compound, space group, theory, bulk modulus K [GPa]
Mg1 Mo1 N2, P6₃/mmc, r2SCAN, 264